Computed values

monoclinic RbH2PO4 (P21/m) by a symmetry test for polarity (on r²SCAN+rVV10's structure) -> intrinsic ferroelectric switching field Esw 0.0 MV/cm
rhombohedral DyO₆Pb₂Sb (R3) by a switching path (energies and Berry phases in r²SCAN) -> intrinsic ferroelectric switching field Esw 5.8 MV/cm
LiFeTi2O6 (R3) by a switching path (energies and Berry phases in r²SCAN+U) -> intrinsic ferroelectric switching field Esw 21.1 MV/cm
tetragonal CsNb₂NdO₇ (P4/mmm) by a symmetry test for polarity (on r²SCAN's structure) -> intrinsic ferroelectric switching field Esw 0.0 MV/cm
KNaSn2O3 (Cm) by a switching path (energies and Berry phases in PBEsol) -> intrinsic ferroelectric switching field Esw 63.8 MV/cm
monoclinic FMoNaO₃ (P2₁/m) by a symmetry test for polarity (on r²SCAN's structure) -> intrinsic ferroelectric switching field Esw 0.0 MV/cm
trigonal GeO₆PbTe (P312) by a symmetry test for polarity (on r²SCAN+rVV10's structure) -> intrinsic ferroelectric switching field Esw 0.0 MV/cm
SrNb2Se4 (Pmn21) by a switching path (energies and Berry phases in r²SCAN+rVV10) -> intrinsic ferroelectric switching field Esw 46.4 MV/cm
tetragonal AgS₂Tm (I4₁md) by a switching path (energies and Berry phases in r²SCAN+rVV10) -> intrinsic ferroelectric switching field Esw 2.9 MV/cm
SrNbO2N (I4cm) by a switching path (energies and Berry phases in r²SCAN) -> intrinsic ferroelectric switching field Esw 10.0 MV/cm
monoclinic K₂O₃PbSn (P2₁) by a switching path (energies and Berry phases in PBEsol) -> intrinsic ferroelectric switching field Esw 35.0 MV/cm
K2Ag2SnTe4 (Fmm2) by a switching path (energies and Berry phases in r²SCAN+rVV10) -> intrinsic ferroelectric switching field Esw 40.0 MV/cm